Computed values

At the r2SCAN level, an In atom (bonded to 5 O; 2.87 Å from the defect) at interstitial H (charge -1; as a hydroxyl; nearest metals Zn at 2.4 Å, In at 2.7 Å, Zn at 2.8 Å, In at 2.9 Å and In at 2.9 Å) in low-density a-InGaZnO₄ (ρ = 5.24 g/cm³) (remark: not checked against measurements; a learned potential made the glass; it may ionize in a larger cell; metals trap two of the electrons, and in HSE06 such forms are almost never as stable as charge +1; without the cell's charged background, about 0.2 eV higher per unit of positive charge; with the core hole its sign may differ) shows an initial-state contribution to the In 1s binding energy shift from the average over In atoms in the defect-free film of -0.19 eV and an In 1s binding energy shift in the initial-state approximation, relative to the same atom without the defect of -0.08 eV. According to r2SCAN, an In atom (bonded to 6 O; to 5 O without the defect; 2.77 Å from the defect) at interstitial H (charge -1; as a hydroxyl; nearest metals Zn at 2.4 Å, Ga at 2.5 Å, In at 2.6 Å, In at 2.7 Å and In at 2.8 Å) in In-Ga-Zn oxide (amorphous, 5:1:3 metal atomic ratio) (remark: not checked against measurements; a learned potential made the glass; metals trap two of the electrons, and in HSE06 such forms are almost never as stable as charge +1; without the cell's charged background, about 0.2 eV higher per unit of positive charge; with the core hole its sign may differ) has an initial-state contribution to the In 1s binding energy shift from the average over In atoms in the defect-free film of -0.32 eV and an In 1s binding energy shift in the initial-state approximation, relative to the same atom without the defect of -0.43 eV.